Simulation summary

We ran transition-state theory on r2SCAN+rVV10 on the reaction [CH3O3S]* + Ru(EtCp)2 → EtCp* + [CH3O3S]Ru(EtCp) (Ru(EtCp)2 = bis(ethylcyclopentadienyl)ruthenium) at a full inhibitor layer of methanesulfonic acid (bound by MeSO3H + OH* → CH3SO3* + H2O; 3.4 per nm²) on amorphous SiO2 with 4.1 OH per nm² (1.45 nm² cell, gas at 10 Pa) (remark: not checked against measurements; from a constrained structure, not a true saddle; one patch of a glass that a learned potential made; the constraint may raise the top; the slab has a lower form; with estimated vibrations) and found that its log10 of the net turnover frequency in s⁻¹ at 150 °C, neglecting competing reactions is -39.6, its log10 of the net turnover frequency in s⁻¹ at 250 °C, neglecting competing reactions is -32.7 and its log10 of the net turnover frequency in s⁻¹ at 350 °C, neglecting competing reactions is -27.9.
When the reaction O-H* + Ru(tmm)(CO)3 → O-Ru(CO)3(tmm·H)* (Ru(tmm)(CO)3 = tricarbonyl(trimethylenemethane)ruthenium) at a full inhibitor layer of (dimethylamino)trimethylsilane (bound by SiMe3(NMe2) + H* → SiC3H9* + C2H7N; 2.0 per nm²) on β-Si3N4(0001) with 6.0 OH/nm² and 6.0 NH/nm² (surface cell area 1.50 nm², p = 10 Pa) is calculated with transition-state theory on r2SCAN+rVV10 (remark: not checked against measurements; no saddle was found; the product can fall back, so it assumes a further step that takes 1 s; the products lie above the transition state; the slab has a lower form; with estimated vibrations), the log10 of the net turnover frequency in s⁻¹ at 150 °C, neglecting competing reactions is -34.2, the log10 of the net turnover frequency in s⁻¹ at 250 °C, neglecting competing reactions is -30.4 and the log10 of the net turnover frequency in s⁻¹ at 350 °C, neglecting competing reactions is -27.8.
When the reaction MoOF4 → MoOF3* + F* at a full inhibitor layer of acetic acid (bound by AcOH + OH* → C2H3O2* + H2O; 5.4 per nm²), less one molecule per cell, on amorphous Al2O3 surface bearing 7.2 OH groups per nm² (surface cell area 1.11 nm², p = 10 Pa) is calculated with transition-state theory on HSE06-D3(BJ)//r2SCAN+rVV10 (remark: not checked against measurements; one patch of a glass that a learned potential made; the product can fall back, so it assumes a further step that takes 1 s; the reference layer relaxed to a lower form; the slab has a lower form; with estimated vibrations), the log10 of the net turnover frequency in s⁻¹ at 250 °C, neglecting competing reactions is -12.1, the log10 of the net turnover frequency in s⁻¹ at 400 °C, neglecting competing reactions is -12.6 and the log10 of the net turnover frequency in s⁻¹ at 550 °C, neglecting competing reactions is -12.8.
We ran transition-state theory on HSE06-D3(BJ)//r2SCAN+rVV10 on the reaction HfCl4 → HfCl3* + Cl* at a full inhibitor layer of 2,2,6,6-tetramethyl-3,5-heptanedione (enol) (bound by Hthd + OH* → C11H19O2* + H2O; 1.7 per nm²), less one molecule per cell, on amorphous HfO2 surface bearing 6.7 OH groups per nm² (surface cell area 1.19 nm², p = 10 Pa) (remark: not checked against measurements; one patch of a glass that a learned potential made; the product can fall back, so it assumes a further step that takes 1 s; with estimated vibrations) and found that its log10 of the net turnover frequency in s⁻¹ at 150 °C, neglecting competing reactions is 0.6, its log10 of the net turnover frequency in s⁻¹ at 250 °C, neglecting competing reactions is 0.7 and its log10 of the net turnover frequency in s⁻¹ at 350 °C, neglecting competing reactions is 0.7.